Calculated properties

With HSE06 with independent particles, we obtain for AgYO2 in R-3m (wavelength: 193) an absorption coefficient at 193 nm on HSE06's bands of 37.71 per μm, an electronic permittivity by independent particles on HSE06's bands of 4.05 and a Abbe number on HSE06's bands of 20.2.
With r2SCAN meta-GGA, we obtain for Co5Pt in Cmmm an energy of formation of -0.04 eV per atom.
Calculations on zinc-blende GaSb in F-43m (temperature: 600, bands: hse06, carriers: electrons, doping: 19) with r2SCAN's bands fitted to HSE06's (with spin-orbit coupling) yield a band gap of the bands used, in HSE06 with spin-orbit coupling of 0.55 eV.
Calculations on GeNb3O3Br8F in P1 with G0W0@r2SCAN (with r2SCAN's spin-orbit coupling added) yield a calculated least direct gap by G0W0 with spin-orbit coupling of 1.98 eV and a calculated excess of the least direct gap over the band gap by G0W0 with spin-orbit coupling of 0.07 eV.
With HSE06, of the electrons alone, at long wavelengths, we obtain for WBaNF5 in P2_1 a birefringence of 0.205 and a refractive index of 1.573.
With r2SCAN meta-GGA, we obtain for TiNpU in P-6m2 a largest atomic moment of 2.04 μB, a magnetisation of 0.00 T and a size of the spin polarisation at Fermi level of 0.00 %.
Calculations on Na2CN2 in C2/m with HSE06 hybrid DFT yield a calculated least direct gap of 4.76 eV.
Calculations on AlZnMgBiTe2 in P3m1 with r2SCAN+rVV10 yield an energy of formation of -0.48 eV per atom.